{"compound": "LaSi2SrZn2", "space_group": "P-3m1", "system": "(11-20) surface plane, 6.3 Å thick film", "method": "DFT-HSE06", "mean density of states in a window of roughly ±0.2 eV centred on E_F [states/eV per atom]": 0.307}
{"compound": "CoSe2Ti6", "space_group": "P-62m", "method": "DFT-PBEsol", "mean density of states in a window of roughly ±0.2 eV centred on E_F [states/eV per atom]": 0.702, "modulus of rigidity (Hill average) [GPa]": 82.28, "isotropic Young's modulus in the Voigt–Reuss–Hill (VRH) scheme [GPa]": 208.7, "single-crystal elastic constant C11 [GPa]": 258.4, "single-crystal elastic constant C12 [GPa]": 103.8, "single-crystal elastic constant C13 [GPa]": 96.98}
{"compound": "Ge6MoVW", "space_group": "Fmm2", "method": "DFT-PBEsol", "mean density of states in a window of roughly ±0.2 eV centred on E_F [states/eV per atom]": 0.386}
{"compound": "Zr3PtNi2Zn3", "space_group": "P-62m", "system": "(10-10) surface, 12.0 Å film", "method": "HISS", "mean density of states in a window of roughly ±0.2 eV centred on E_F [states/eV per atom]": 0.531}
{"compound": "Hf2TaNbO8", "space_group": "Cmm2", "system": "(010) surface, 10.2 Å film", "method": "HSE12s", "remark": "doubtful: a label or description may not fit the structure that was computed", "mean density of states in a window of roughly ±0.2 eV centred on E_F [states/eV per atom]": 0.284}
{"compound": "Hf3Te2", "space_group": "I4/mmm", "system": "two-dimensional crystal, 3-layer", "method": "r2SCAN+rVV10", "mean density of states in a window of roughly ±0.2 eV centred on E_F [states/eV per atom]": 0.396}
{"compound": "Ni6In2N", "space_group": "Fm-3m", "system": "(111) surface, 13.0 Å film", "method": "DFT-r2SCAN", "mean density of states in a window of roughly ±0.2 eV centred on E_F [states/eV per atom]": 0.707}
{"compound": "In2Sn7", "space_group": "P-31m", "system": "(0001) surface plane, 8.6 Å thick film", "method": "DFT-PBEsol", "mean density of states in a window of roughly ±0.2 eV centred on E_F [states/eV per atom]": 0.493}
{"compound": "NbRu3Ti2", "system": "(110) surface slab, thickness ≈ 9 Å, indexed as {110} in the underlying cubic cell", "method": "HISS", "mean density of states in a window of roughly ±0.2 eV centred on E_F [states/eV per atom]": 0.433}
{"compound": "AgCl6CuTl2", "space_group": "I4/mmm", "system": "(100) surface plane, 13.7 Å thick film", "method": "r2SCAN+SOC", "mean density of states in a window of roughly ±0.2 eV centred on E_F [states/eV per atom]": 0.218}
{"compound": "Au2Pd6Pt", "space_group": "C2/m", "system": "(001) surface plane, 15.8 Å thick film", "method": "r2SCAN+SOC", "mean density of states in a window of roughly ±0.2 eV centred on E_F [states/eV per atom]": 1.460}
{"compound": "InPd4Pt2", "space_group": "C2/m", "system": "(001) surface plane, 12.5 Å thick film", "method": "DFT-HSE06", "mean density of states in a window of roughly ±0.2 eV centred on E_F [states/eV per atom]": 0.573}
{"compound": "C2TiZr2", "space_group": "C2/m", "system": "(010) surface plane, 7.0 Å thick film", "method": "DFT-r2SCAN", "mean density of states in a window of roughly ±0.2 eV centred on E_F [states/eV per atom]": 0.512}
{"compound": "Mo3Ru4W", "space_group": "P-6m2", "system": "(11-20) surface plane, 5.5 Å thick film", "method": "DFT-r2SCAN", "mean density of states in a window of roughly ±0.2 eV centred on E_F [states/eV per atom]": 1.018}
{"compound": "AlCu2Hf", "space_group": "P6_3/mmc", "system": "(10-10) surface plane, 3.6 Å thick film", "method": "DFT-PBEsol", "mean density of states in a window of roughly ±0.2 eV centred on E_F [states/eV per atom]": 0.870}
{"compound": "Ag4MgPd5", "space_group": "P4/mmm", "system": "(101) surface plane, 6.2 Å thick film", "method": "DFT-HSE06", "mean density of states in a window of roughly ±0.2 eV centred on E_F [states/eV per atom]": 0.189}
{"compound": "C3Ge2Si4Sn", "space_group": "Imm2", "system": "two-dimensional crystal, 1 ML", "method": "rev-vdW-DF2", "mean density of states in a window of roughly ±0.2 eV centred on E_F [states/eV per atom]": 0.180}
{"compound": "Cu3Sn", "system": "(001) surface slab, approximately 10 Å thick, with In on the outermost Sn sites", "method": "DFT-HSE06", "mean density of states in a window of roughly ±0.2 eV centred on E_F [states/eV per atom]": 0.246}
{"compound": "CaAu4Cd2", "space_group": "I4/mmm", "system": "(100) surface, 10.6 Å film", "method": "DFT-PBEsol", "remark": "doubtful", "mean density of states in a window of roughly ±0.2 eV centred on E_F [states/eV per atom]": 0.381}
{"compound": "Mg2PdAl", "space_group": "P63/mmc", "system": "(0001) surface, 8.6 Å film", "method": "vdW-DF-C09", "mean density of states in a window of roughly ±0.2 eV centred on E_F [states/eV per atom]": 0.299}
{"compound": "AlAuTi", "space_group": "P-6m2", "method": "DFT-PBEsol", "mean density of states in a window of roughly ±0.2 eV centred on E_F [states/eV per atom]": 0.807, "average electron speed at the Fermi level [10⁵ m/s]": 3.035, "modulus of rigidity (Hill average) [GPa]": 66.73, "isotropic Young's modulus in the Voigt–Reuss–Hill (VRH) scheme [GPa]": 173.2, "single-crystal elastic constant C11 [GPa]": 260.0, "single-crystal elastic constant C12 [GPa]": 126.0}
{"compound": "ScZn6Zr2", "space_group": "P6/mmm", "system": "(10-10) surface plane, 12.8 Å thick film", "method": "DFT-PBEsol", "mean density of states in a window of roughly ±0.2 eV centred on E_F [states/eV per atom]": 0.983}
{"compound": "AlCuIrTi", "space_group": "F-43m", "system": "(110) surface plane, 8.5 Å thick film", "method": "DFT-PBEsol", "mean density of states in a window of roughly ±0.2 eV centred on E_F [states/eV per atom]": 0.741}
{"compound": "HfMoN6Ti4", "space_group": "C2/m", "system": "(100) surface plane, 13.6 Å thick film", "method": "DFT-r2SCAN", "mean density of states in a window of roughly ±0.2 eV centred on E_F [states/eV per atom]": 0.359}